DFT results

Compound	System	Functional	Remark	Mean length of the stretching bonds [Å]	Cartesian force constant between the bond's two atoms (along the bond) [eV/Å²]
amorphous SiO2 with a surface OH density of 4.1 nm⁻²	band of the C-C stretch of CH bonded to two C and Hf (the lower in wavenumber of 2 such; one mode per cell) at the reacting site before the step O-H* + O-Hf(C5H5)(NMe2)2* → (O)2Hf(C5H5)(NMe2)* + HNMe2 (earlier: HfCp(NMe2)3 binds at O-H and loses NMe2 as HNMe2), simulation cell of 1.5 nm²	r2SCAN+rVV10	one small patch, and a learned potential made the glass	1.416	29.0